First-principles data

When UIn2Cl4F2 (C2/m) is calculated with r2SCAN+rVV10, the In 5s electron count per atom (filled states) is 1.9, the centre of gravity of the occupied In 5s states with respect to the top of the valence band is -2.62 eV, the In 5p electron count per atom (filled states) is 0.5, the centre of gravity of the occupied In 5p states with respect to the top of the valence band is -4.06 eV, the U 6d electron count per atom (filled states) is 1.4 and the centre of gravity of the occupied U 6d states with respect to the top of the valence band is -4.95 eV.
We ran r2SCAN+rVV10 on Hg3Sb2At2 (P-1) and found that its At 6p electron count per atom (filled states) is 5.5 and its centre of gravity of the occupied At 6p states with respect to the top of the valence band is -2.38 eV.
When SbAs$_3$Se$_6$ (P2$_1$/m, no. 11) is calculated with r2SCAN+rVV10, the Se 4p electron count per atom (filled states) is 4.3 and the centre of gravity of the occupied Se 4p states with respect to the top of the valence band is -2.84 eV.
When Ra$_2$AmIrO$_6$ (Fm$\bar{3}$m, no. 225) is calculated with DFT-r2SCAN, the Am 6d electron count per atom (filled states) is 1.6, the occupied Am 6d band centre relative to E$_F$ is -4.71 eV, the Am 5f electron count per atom (filled states) is 6.2, the occupied Am 5f band centre relative to E$_F$ is -1.05 eV, the Ir 5d electron count per atom (filled states) is 6.5 and the occupied Ir 5d band centre relative to E$_F$ is -4.17 eV.
When MoHoO4F (P21/c) is calculated with DFT-r2SCAN, the F 2p electron count per atom (filled states) is 5.6 and the centre of gravity of the occupied F 2p states with respect to the top of the valence band is -2.44 eV.
We ran r2SCAN+U on Cu3GeO4 (I-42m) and found that its Cu 3d electron count per atom (filled states) is 9.6, its occupied Cu 3d band centre relative to E$_F$ is -2.14 eV, its Ge 4s electron count per atom (filled states) is 0.5, its occupied Ge 4s band centre relative to E$_F$ is -9.08 eV, its Ge 4p electron count per atom (filled states) is 1.0 and its occupied Ge 4p band centre relative to E$_F$ is -6.23 eV.
We ran DFT-r2SCAN on plutonium (P2$_1$/m, no. 11) and found that its Pu 6d electron count per atom (filled states) is 2.1, its occupied Pu 6d band centre relative to E$_F$ is -1.58 eV, its Pu 5f electron count per atom (filled states) is 5.3 and its occupied Pu 5f band centre relative to E$_F$ is -1.07 eV.
We ran DFT-r2SCAN on Sc3IrCu2Al3 (P-62m) and found that its Al 3p electron count per atom (filled states) is 2.5 and its occupied Al 3p band centre relative to E$_F$ is -3.03 eV.
When Sr$_3$Ga$_2$ZrO$_8$ (P$\bar{3}$m1, no. 164) is calculated with DFT-r2SCAN, the Ga 4s electron count per atom (filled states) is 0.5, the centre of gravity of the occupied Ga 4s states with respect to the top of the valence band is -5.37 eV, the Ga 4p electron count per atom (filled states) is 0.8, the centre of gravity of the occupied Ga 4p states with respect to the top of the valence band is -3.01 eV, the Zr 4d electron count per atom (filled states) is 1.9 and the centre of gravity of the occupied Zr 4d states with respect to the top of the valence band is -3.34 eV.
When Mo$_4$Mn$_2$Zn$_3$C$_3$ (C2/c, no. 15) is calculated with DFT-r2SCAN, the C 2p electron count per atom (filled states) is 3.2 and the occupied C 2p band centre relative to E$_F$ is -5.46 eV.
When MgTa3Ru4 (I4/mmm) is calculated with DFT-r2SCAN, the Ta 5d electron count per atom (filled states) is 3.8, the occupied Ta 5d band centre relative to E$_F$ is -3.80 eV, the Ru 4d electron count per atom (filled states) is 7.4 and the occupied Ru 4d band centre relative to E$_F$ is -3.55 eV.
When C$_6$H$_{10}$N$_{18}$O$_2$ (P$\bar{1}$, no. 2) is calculated with r2SCAN+rVV10, the C 2p electron count per atom (filled states) is 2.0, the centre of gravity of the occupied C 2p states with respect to the top of the valence band is -6.26 eV, the H 1s electron count per atom (filled states) is 0.5, the centre of gravity of the occupied H 1s states with respect to the top of the valence band is -8.04 eV, the O 2p electron count per atom (filled states) is 4.6 and the centre of gravity of the occupied O 2p states with respect to the top of the valence band is -2.97 eV.